At the PBEsol level, F hopping along the Ir/TiN coincidence interface (Ir(111) ∥ TiN(111), N-terminated) (16:13 lattice match, 13.9° rotation, strains of 0.8% and 0.8% in TiN) (remark: the same calculation in r2SCAN missed its lab check; an idealized interface) shows an energy of substitutional F relative to the lowest-energy F configuration there of 0.16 eV and an energy of the F interstitial relative to the lowest-energy F configuration there of 0.00 eV. According to r2SCAN, F diffusion along the Σ13 (510)[001] symmetric tilt grain boundary in bcc Mo (remark: this method missed its lab check) has an energy of substitutional F relative to the lowest-energy F configuration there of 0.04 eV and an energy of the F interstitial relative to the lowest-energy F configuration there of 0.00 eV.